With r2SCAN meta-GGA, we obtain for MgSnP2 (space group Pmc21) a ΔHf of -0.40 eV atom⁻¹.
Calculations on Mo2WN6 (space group I41/amd) with r2SCAN meta-GGA yield a ΔHf of -0.17 eV atom⁻¹.
With r2SCAN meta-GGA, we obtain for TiS2 (titanium(IV) sulfide) (space group Pnma) a ΔHf of -1.43 eV atom⁻¹. Measurements on TiS2 (hexagonal, P-3m1) find a formation enthalpy of -407.1 kJ/mol, or -1.406 eV/atom (298 K).
With r2SCAN meta-GGA, we obtain for Ti4ON4 (space group I4/m) a ΔHf of -2.07 eV atom⁻¹.
With r2SCAN meta-GGA, we obtain for CdRu3W3 (space group P-6m2) a ΔHf of 0.31 eV atom⁻¹.
With r2SCAN meta-GGA, we obtain for MoScO2 (space group P-1) a ΔHf of -2.69 eV atom⁻¹.
Calculations on CaLiP (space group Pm) with LAK yield a ΔHf of -1.11 eV atom⁻¹.
With r2SCAN meta-GGA, we obtain for Cu2SiO3 (space group Cmcm) a ΔHf of -1.62 eV atom⁻¹.
With r2SCAN meta-GGA, we obtain for Ni3MoAs3 (space group Pbam) a ΔHf of -0.27 eV atom⁻¹.
With r2SCAN meta-GGA, we obtain for CuSiO (space group Cmcm) a ΔHf of -1.19 eV atom⁻¹.
With r2SCAN meta-GGA, we obtain for Fe5MnBi3BaK2O15 (space group P-1) a ΔHf of -1.75 eV atom⁻¹.
Calculations on Sn3Hf (space group Cmmm) with r2SCAN meta-GGA yield a ΔHf of -0.15 eV atom⁻¹.
With r2SCAN meta-GGA, we obtain for PdMgY2O5 (space group P42/mmc) a ΔHf of -2.81 eV atom⁻¹.
With r2SCAN meta-GGA, we obtain for CdAuCuO (space group Pmma) a ΔHf of -0.45 eV atom⁻¹.
With r2SCAN meta-GGA, we obtain for AlFe2Si4 (space group Fmm2) a ΔHf of 0.05 eV atom⁻¹.
With r2SCAN meta-GGA, we obtain for ordered Mg0.5Zn0.5MoN2 (space group R3m) a ΔHf of -0.66 eV atom⁻¹.